DFT results

| formula | case | theory | remark | result |
|---|---|---|---|---|
| dissociation of adsorbed RuF5 into RuF4* and F* on Al-terminated RuAl(100) | - | optB88-vdW//rev-vdW-DF2 | this method puts whole depositions too far uphill | reaction energy for separately adsorbed reactants and products -1.89 eV |
| dimer-reconstructed Si(100)-(2×1) surface with each dimer atom capped by one H | etch step (*Si)SiCl3 + Cl(g) → *Si• + SiCl4(g) (Cl• breaking the last Si-Si back bond; once the site has reacted with 2 HCl), 1.18 nm² supercell | rev-vdW-DF2//r2SCAN+rVV10 | not checked against measurements; without the halogen atom's spin-orbit coupling | overall reaction energy, separated reactants to separated products -2.17 eV |